First-principles data

formula & space group & system & method & remark & result \\
\hline
BiCsO$_{3}$ & Pm$\bar{3}$m & uniaxial strain ε = -2.4% along [001] & PBE & doubtful & D(E) averaged from about 0.2 eV below to about 0.2 eV above E$_{F}$ 0.562 states/eV per atom \\
FeNiB & Fmmm & - & PBEsol & - & D(E) averaged from about 0.2 eV below to about 0.2 eV above E$_{F}$ 0.847 states/eV per atom; degree of spin polarisation around E$_{F}$ -7.40 %; highest spin moment of any atom 1.592 Bohr magnetons \\
TaCu & P-6m2 & - & PBEsol & - & D(E) averaged from about 0.2 eV below to about 0.2 eV above E$_{F}$ 0.616 states/eV per atom; Fermi velocity averaged over the Fermi surface 4.834 10⁵ m/s \\
Co$_{4}$NiRh & Cm & +2% isotropic strain within the (001) plane & PBE & - & D(E) averaged from about 0.2 eV below to about 0.2 eV above E$_{F}$ 1.040 states/eV per atom; degree of spin polarisation around E$_{F}$ -59.00 %; highest spin moment of any atom 1.765 Bohr magnetons; strain energy E$_{s}$ 8.755 meV/atom; average of the two in-plane principal stresses (tension taken as positive) 5.827 GPa \\
NiPtSi$_{2}$ & P4mm & uniaxial strain ε = +2% along [100] & PBEsol & - & D(E) averaged from about 0.2 eV below to about 0.2 eV above E$_{F}$ 0.270 states/eV per atom; Fermi velocity averaged over the Fermi surface 5.581 10⁵ m/s; strain energy E$_{s}$ 1.022 meV/atom; applied uniaxial stress (σ > 0 for tension) 1.291 GPa \\
HfN & F$\bar{4}$3m & (001) in-plane biaxial strain of +2.4%, no out-of-plane cell relaxation & PBEsol & - & D(E) averaged from about 0.2 eV below to about 0.2 eV above E$_{F}$ 0.336 states/eV per atom; Fermi velocity averaged over the Fermi surface 7.258 10⁵ m/s; strain energy E$_{s}$ 22.02 meV/atom; average of the two in-plane principal stresses (tension taken as positive) 10.16 GPa \\
Ti4C3N & Pm-3m & +3% uniaxial strain along [001], other dimensions held & LDA & - & D(E) averaged from about 0.2 eV below to about 0.2 eV above E$_{F}$ 0.223 states/eV per atom; strain energy E$_{s}$ 14.79 meV/atom; applied uniaxial stress (σ > 0 for tension) 15.74 GPa \\
Ta$_{2}$TiW$_{3}$ & P2/m & (100) in-plane biaxial strain of +2.4%, no out-of-plane cell relaxation & LAK & - & D(E) averaged from about 0.2 eV below to about 0.2 eV above E$_{F}$ 0.855 states/eV per atom \\